wurtzite GaN (space group P63mc), B on Ga's site next to F on N's site, charge +1, spin 1/2, about C1 symmetry, nucleus: Ga with 3 N at 1.95 to 1.96 Å, with the most spin by HSE06 (remark: this charge is never the stable one; the isotropic part lacks core polarization) → Fermi contact term for ⁶⁹Ga 2275 MHz, anisotropic part (A∥ − a_iso)/2 of the ⁶⁹Ga hyperfine interaction 85.4 MHz